DFT results

trigonal Bi2Lu2AsCl in P3m1 / vdW-DF-cx / density of states within about 0.4 eV of the Fermi energy: 0.661 states/eV per atom
rhombohedral Ti8C5 in R-3m / PBE / density of states within about 0.4 eV of the Fermi energy: 0.492 states/eV per atom
hexagonal Pt4YB in P6/mmm, at the lattice parameters of YNi4B / LAK / density of states within about 0.4 eV of the Fermi energy: 0.262 states/eV per atom
Si7C3Ge4 in R3m / vdW-DF-C09 / density of states within about 0.4 eV of the Fermi energy: 0.138 states/eV per atom
AuCu5Sn6 in C2/m, +1.5% uniaxial strain along [100] / PBEsol / density of states within about 0.4 eV of the Fermi energy: 0.343 states/eV per atom / ΔE vs. the undeformed cell: 1.090 meV per atom / uniaxial tensile stress (negative in compression): 1.140 GPa
monoclinic Hf3C2N in C2/m, under biaxial strain of +0.75% in the (010) plane / PBEsol / density of states within about 0.4 eV of the Fermi energy: 0.194 states/eV per atom / ΔE vs. the undeformed cell: 2.444 meV per atom / mean in-plane stress (negative in compression): 4.391 GPa
trigonal ordered MoVS3.5Se0.5 in P3m1 / r2SCAN+rVV10 / density of states within about 0.4 eV of the Fermi energy: 0.140 states/eV per atom / degree of spin polarisation around EF: -32.09 % / maximum atom-resolved spin moment: 0.977 Bohr magnetons
monoclinic PbSi2Ge3 in Cm, under biaxial strain of +2.25% in the (100) plane / PBEsol / density of states within about 0.4 eV of the Fermi energy: 0.137 states/eV per atom / ΔE vs. the undeformed cell: 7.571 meV per atom / mean in-plane stress (negative in compression): 2.152 GPa
ZrTiGe2 in Pmmn / PW91 / density of states within about 0.4 eV of the Fermi energy: 0.492 states/eV per atom
orthorhombic In3AuNi2 in Cccm, under 7.5 GPa pressure / PBE / density of states within about 0.4 eV of the Fermi energy: 0.418 states/eV per atom
orthorhombic WVO5 in Pmn2_1, under biaxial strain of -2.4% in the (001) plane / r2SCAN / density of states within about 0.4 eV of the Fermi energy: 0.157 states/eV per atom / degree of spin polarisation around EF: 74.62 % / maximum atom-resolved spin moment: 0.867 Bohr magnetons / ΔE vs. the undeformed cell: 12.92 meV per atom / mean in-plane stress (negative in compression): -5.807 GPa
CuMgSe2 in P-6m2, on the lattice of CuMgS2 / revPBE+D3(BJ) / density of states within about 0.4 eV of the Fermi energy: 0.371 states/eV per atom
trigonal ordered Hg2SnS2.5Te0.5 in P3m1 / r2SCAN / density of states within about 0.4 eV of the Fermi energy: 0.235 states/eV per atom
monoclinic WNb3O8 in C2/m, under biaxial strain of -1.5% in the (001) plane / WC / density of states within about 0.4 eV of the Fermi energy: 0.428 states/eV per atom
bcc Ba / PBEsol / density of states within about 0.4 eV of the Fermi energy: 1.393 states/eV per atom / direction-averaged Drude plasma frequency: 3.027 eV / ρ0λ averaged over transport directions: 22.87 10⁻¹⁶ Ω m²
monoclinic In in C2/m / PBEsol / density of states within about 0.4 eV of the Fermi energy: 0.465 states/eV per atom